DFT results

Ag6AlIn5O12 (P-31m) by HSEsol (remark: doubtful: it includes the strain energy of another functional's geometry) → ΔE_mix vs. P63/mmc AgInO2 and P63/mmc AgAlO2 23.41 meV per atom
Ag2AlInO4 (P-31m) by GGA-PBE (remark: doubtful: it includes the strain energy of another functional's geometry) → ΔE_mix vs. P63/mmc AgInO2 and P63/mmc AgAlO2 42.36 meV per atom